Q: What does AM05 give for trigonal Pd3AgCu3AuIn4 (P3m1, trigonal)?
A: The average DOS within approximately ±0.4 eV of the Fermi level is 0.325 states/eV per atom.

Q: What does DFT (PBEsol) give for tetragonal Y2Ge2Bi (P4/mbm, tetragonal)?
A: The average DOS within approximately ±0.4 eV of the Fermi level is 0.580 states/eV per atom.

Task: estimate the DFT (r2SCAN) result for Mg replacing vanadium (Mg_V) in B2 VRu (1 out of 16) (remark: doubtful).
Answer: average DOS within approximately ±0.4 eV of the Fermi level 1.295 states/eV per atom

Q: What does DFT (r2SCAN) give for Cr replacing Mn (Cr_Mn) in tetragonal manganese platinum nickel nitride (MnPtNi2N) (P4/mmm, tetragonal) (1 out of 8)?
A: The average DOS within approximately ±0.4 eV of the Fermi level is 0.754 states/eV per atom, the DOS spin polarization near EF is -17.21 % and the maximum local spin moment is 3.338 μB.

Q: What does MS-B86bl give for Nb replacing Ta (Nb_Ta) in cubic Sc-Ta-Fe compound ScTaFe4 (F-43m, cubic) (1 out of 4)?
A: The average DOS within approximately ±0.4 eV of the Fermi level is 0.682 states/eV per atom, the DOS spin polarization near EF is -3.48 %, the net μ_spin per cell is 26.83 μB and the maximum local spin moment is 2.083 μB.

Task: estimate the SOGGA11 result for Si replacing Al (Si_Al) in orthorhombic Ag-Zn-Al compound Ag4Zn2Al (Cmmm, orthorhombic) (1 out of 4) (remark: doubtful).
Answer: average DOS within approximately ±0.4 eV of the Fermi level 0.269 states/eV per atom

Q: What does HSE12s give for P replacing Se (P_Se) (site 2 of 2) in triclinic TaW4S8Se2 (P1, triclinic) (1 out of 4) (remark: doubtful: the average over energy may be far from the value at the Fermi level itself, and can even change the other way)?
A: The average DOS within approximately ±0.4 eV of the Fermi level is 0.231 states/eV per atom.

Task: estimate the r²SCAN-L result for a neutral Ta vacancy (6-fold site) in Ba2Ta5O9 (P4/mmm) (32-atom cell).
Answer: average DOS within approximately ±0.4 eV of the Fermi level 0.135 states/eV per atom

Task: estimate the mBEEF result for neutral vanadium on the Ti site (site 1 of 2) in orthorhombic titanium vanadium nitride (Ti3VN4) (Cmmm, orthorhombic) (cell size N_atoms = 32).
Answer: average DOS within approximately ±0.4 eV of the Fermi level 0.517 states/eV per atom

Task: estimate the LAK result for Mo replacing Hf (Mo_Hf) in hexagonal dihafnium sulfide (P6_3/mmc, hexagonal) (1 out of 16).
Answer: average DOS within approximately ±0.4 eV of the Fermi level 0.495 states/eV per atom

Q: What does MVS give for HfMnIr2 (Pmmm)?
A: The average DOS within approximately ±0.4 eV of the Fermi level is 0.268 states/eV per atom and the maximum local spin moment is 4.036 μB.

Q: What does hybrid DFT (HSE06) give for a neutral Pd vacancy (site 2 of 3) in La2Pd4InGe3 (P-4m2) (30-atom cell)?
A: The average DOS within approximately ±0.4 eV of the Fermi level is 0.465 states/eV per atom.

Task: estimate the HISS result for trigonal Mg-Rh-In compound MgRh3In2 (P-3m1, trigonal).
Answer: average DOS within approximately ±0.4 eV of the Fermi level 0.224 states/eV per atom

Task: estimate the vdW-DF2 result for Cu replacing Mn (Cu_Mn) (next to 12 Ni) in tetragonal Mn-Fe-Co-Ni compound Mn2FeCo2Ni7 (P4mm, tetragonal) (1 out of 8).
Answer: average DOS within approximately ±0.4 eV of the Fermi level 1.186 states/eV per atom, DOS spin polarization near EF 7.67 %, net μ_spin per cell 51.96 μB and maximum local spin moment 2.963 μB

Task: estimate the HISS result for La3Te2S (P-3m1).
Answer: average DOS within approximately ±0.4 eV of the Fermi level 0.492 states/eV per atom

Q: What does SCAN give for a neutral Ga-on-Ba antisite in BaGa (P63/mmc) (24-atom cell) (remark: doubtful)?
A: The average DOS within approximately ±0.4 eV of the Fermi level is 0.733 states/eV per atom.

Q: What does DFT (r2SCAN) give for a neutral O interstitial defect (O_i) in hexagonal Nb5Ge3 (cell size N_atoms = 32)?
A: The average DOS within approximately ±0.4 eV of the Fermi level is 0.573 states/eV per atom.

Task: estimate the r²SCAN+rVV10 result for a neutral Cu vacancy (V_Cu) in rhombohedral Ca-Pt-Cu compound Ca2Pt3Cu (R-3m, rhombohedral) (cell size N_atoms = 24).
Answer: average DOS within approximately ±0.4 eV of the Fermi level 0.478 states/eV per atom

Q: What does DFT (PBEsol) give for Ag replacing Mg (Ag_Mg) in tetragonal Ba-Mg-Al compound Ba2MgAl7 (P-4m2, tetragonal) (1 out of 4)?
A: The average DOS within approximately ±0.4 eV of the Fermi level is 0.318 states/eV per atom.

Q: What does optPBE-vdW give for a neutral Cu-on-La antisite in Ca2LaCu (P4mm) (32-atom cell)?
A: The average DOS within approximately ±0.4 eV of the Fermi level is 1.076 states/eV per atom.

Q: What does WC give for hexagonal platinum boride (Pt2B) (P6_3/mmc, hexagonal)?
A: The average DOS within approximately ±0.4 eV of the Fermi level is 0.510 states/eV per atom.

Task: estimate the DFT (PBEsol) result for Zn replacing Al (Zn_Al) in tetragonal V-Mo-Al compound V4MoAl (P4/mmm, tetragonal) (1 out of 4).
Answer: average DOS within approximately ±0.4 eV of the Fermi level 0.951 states/eV per atom

Q: What does DFT (PBEsol) give for rhombohedral titanium tantalum niobium carbide (TiTa2NbC4) (R3m, rhombohedral)?
A: The average DOS within approximately ±0.4 eV of the Fermi level is 0.317 states/eV per atom.

Task: estimate the DFT (r2SCAN) result for cubic rhodium aluminum antimonide (Rh8Al7Sb) (Fd-3m, cubic) (distant dopant pair).
Answer: average DOS within approximately ±0.4 eV of the Fermi level 0.519 states/eV per atom and pair interaction energy (negative = attractive) -0.136 eV

Task: estimate the DFT (PBEsol) result for RuIr3O8 (Immm).
Answer: average DOS within approximately ±0.4 eV of the Fermi level 0.471 states/eV per atom

Task: estimate the DFT (r2SCAN) result for a neutral Ni vacancy (V_Ni) (next to 10 Ni) in monoclinic hafnium nickel phosphide (HfNi11P) (C2/m, monoclinic) (cell size N_atoms = 26) (remark: doubtful: the cells may be in different spin or electronic states, so their differences needn't come from the stated change).
Answer: average DOS within approximately ±0.4 eV of the Fermi level 0.987 states/eV per atom, DOS spin polarization near EF -47.63 % and maximum local spin moment 0.701 μB

Task: estimate the DFT (PBEsol) result for Sr replacing K (Sr_K) in tetragonal potassium sodium zinc fluoride (K2NaZnF6) (I4/m, tetragonal) (1 out of 6).
Answer: average DOS within approximately ±0.4 eV of the Fermi level 0.533 states/eV per atom

Task: estimate the DFT (PBEsol) result for Cd replacing Mg (Cd_Mg) in tetragonal Ba-Mg-Au-Zn compound Ba2MgAu3Zn4 (P-4m2, tetragonal) (1 out of 4).
Answer: average DOS within approximately ±0.4 eV of the Fermi level 0.510 states/eV per atom

Q: What does BLYP give for O replacing C (O_C) (site 2 of 8) in rhombohedral ordered Ta0.5Nb0.5C (R3m, rhombohedral) (12.5% O-doped)?
A: The average DOS within approximately ±0.4 eV of the Fermi level is 0.371 states/eV per atom.

Task: estimate the AM05 result for Sn replacing As (Sn_As) in rhombohedral Pb2AsI (R3m, rhombohedral) (1 out of 7).
Answer: average DOS within approximately ±0.4 eV of the Fermi level 0.146 states/eV per atom

Q: What does DFT (r2SCAN) give for tetragonal Mg-Hf-Au compound Mg3HfAu4 (P4/mmm, tetragonal)?
A: The average DOS within approximately ±0.4 eV of the Fermi level is 0.435 states/eV per atom.

Task: estimate the DFT (PBEsol) result for Zn replacing Co (Zn_Co) in cubic Mn-Co-In compound Mn2CoIn (F-43m, cubic) (1 out of 8) (remark: doubtful).
Answer: average DOS within approximately ±0.4 eV of the Fermi level 0.757 states/eV per atom, DOS spin polarization near EF 11.70 %, net μ_spin per cell 14.21 μB and maximum local spin moment 3.119 μB